[DFT (r2SCAN)] LiIn3Se4 (space group Pm-3m): ΔE_f = -0.77 eV atom⁻¹
[DFT (r2SCAN)] Th₂Pa₂SnN₄Te (space group P4/mmm): ΔE_f = -1.79 eV atom⁻¹
[r²SCAN+rVV10] BiSb2As (space group Cm): ΔE_f = 0.02 eV atom⁻¹
[DFT (r2SCAN)] CaWON₂ (space group Pna2₁): ΔE_f = -1.59 eV atom⁻¹